(101) surface of α-cristobalite SiO<sub>2</sub> with 4.9 Q³ silanols/nm², band of the torsion of OH bonded to Hf (the lower in wavenumber of 2 such; one mode per cell) at the reacting site before the step O-Hf(C5H5)(OH)2* + H2O → O-Hf(OH)3* + CpH (earlier: HfCp(NMe2)3 binds at O-H and loses NMe2 as HNMe2, then H2O replaces the grafted group's NMe2 with OH, releasing HNMe2 (twice)), supercell cross-section 1.6 nm² | r²SCAN+rVV10 (remark: such values missed their lab check in r2SCAN+rVV10; less sure, as it couples to atoms that were held) | band position (harmonic approximation): 471 cm⁻¹ | harmonic wavenumber ν̃ of the deuterated analogue (D instead of H): 351 cm⁻¹